rev-vdW-DF2 predicts that the reaction HfCpNCl* → HfCpCl* + N* on Hf/N-terminated HfN(100) (remark: this method missed its lab check) has an intrinsic activation energy of the surface step, from the adsorbed reactant of 2.61 eV.
RPBE//rev-vdW-DF2 gives the reaction Rh(acac)3* → Rh(CH₃C(O)CHC(CH₂)O)(acac)2* + H* on Rh(111) precovered with 11.4 Al per nm² (1.57 nm² cell, acac: acetylacetonate) (remark: the surface itself rearranges; the layer has a lower arrangement that the search missed; the search may have missed a lower arrangement of the layer) an intrinsic activation energy of the surface step, from the adsorbed reactant of 0.93 eV.
rev-vdW-DF2 gives the reaction SiH3N(CH3)2* → N(CH3)2* + SiH3* on Si-terminated tetragonal MoSi2(112) precovered with 4.0 N(CH3)2 per nm² (1.24 nm² surface supercell) (remark: this method missed its lab check on clean surfaces' barriers; the surface itself rearranges; DFT didn't follow the whole path) an intrinsic activation energy of the surface step, from the adsorbed reactant of 1.70 eV and an ETS relative to the gas-phase reactant of 1.32 eV.
RPBE//rev-vdW-DF2 predicts that the reaction H2* → 2 H* on Si-terminated IrSi(011) (axes b < a < c) precovered with 8.9 Cl per nm² (1.57 nm² surface supercell) (remark: the reactant is unbound in this method, so this means little) has an intrinsic activation energy of the surface step, from the adsorbed reactant of 0.07 eV.
rev-vdW-DF2 gives CH₃CH(CH₃)NH(ads) → CH₃CH(CH₃)N(ads) + H(ads) on Al/Cu-terminated η2-CuAl(001) in the b < c < a axis setting (remark: this method missed its lab check) an intrinsic activation energy of the surface step, from the adsorbed reactant of 1.49 eV.
RPBE//rev-vdW-DF2 gives the surface reaction SiH₃CH₃* → SiH₂CH₃* + H* over CoSi(100) (Co/Si termination) at a Me-amd coverage of 3.2 per nm² (1.56 nm² cell, Me-amd: N,N'-dimethylacetamidinate) (remark: it may split as it lands; the layer has a lower arrangement that the search missed; the reactant is unbound in this method, so this means little) an intrinsic activation energy of the surface step, from the adsorbed reactant of 0.78 eV.
optB88-vdW//rev-vdW-DF2 gives the reaction AlH3(N(CH3)3)* → AlH2(N(CH3)3)* + H* on Mo(110) precovered with 3.6 N(CH3)2 per nm² (1.12 nm² surface supercell) (remark: the same calculation in rev-vdW-DF2 missed its lab check on clean surfaces' barriers; the layer rearranges into a higher form than its reference, and a lower one may exist; it may split as it lands) an intrinsic activation energy of the surface step, from the adsorbed reactant of 0.05 eV.
r2SCAN+rVV10//rev-vdW-DF2 predicts that the surface reaction SiH₂(CH₃)₂_ads → SiH₂CH₃_ads + CH₃_ads over Ni(111) (remark: the same calculation in rev-vdW-DF2 missed its lab check; the path may rise further; it probably has a faster way to split; only an estimate, as no saddle converged; further bonds break past the saddle) has an intrinsic activation energy of the surface step, from the adsorbed reactant of 0.06 eV and an ETS relative to the gas-phase reactant of -0.32 eV.
rev-vdW-DF2 predicts that the reaction Al(N(CH3)2)2(Cp)* → Al(N(CH3)2)(Cp)* + N(CH3)2* on Al-terminated D023-ZrAl3(110) (remark: this method missed its lab check) has an intrinsic activation energy of the surface step, from the adsorbed reactant of 0.47 eV and an ETS relative to the gas-phase reactant of -2.61 eV.
RPBE//rev-vdW-DF2 gives the reaction AlH2(EtCp)* → AlH2* + (EtCp)* on Al/Ru-terminated RuAl(110) (remark: an adsorbate's ring lies on the surface, and has nearly left its metal; close to its periodic image, so may depend on the cell's size; the barrier may be too low, as DFT didn't follow the whole path) an intrinsic activation energy of the surface step, from the adsorbed reactant of 1.08 eV.
rev-vdW-DF2 gives the reaction Mo(NH3)I2* → Mo(NH2)I2* + H* on Mo/N-terminated β-Mo2N(001) (remark: this method missed its lab check; the barrier may be too low, as DFT didn't follow the whole path) an intrinsic activation energy of the surface step, from the adsorbed reactant of 1.02 eV.
rev-vdW-DF2 predicts that chlorine transfer from adsorbed SiBr₂Cl₂ to the Si-terminated HfSi(210) surface (b < c < a setting) to form adsorbed SiBr₂Cl (remark: this method missed its lab check; the saddle is mainly another motion than the bond's breaking) has an intrinsic activation energy of the surface step, from the adsorbed reactant of 0.27 eV and an ETS relative to the gas-phase reactant of -0.57 eV.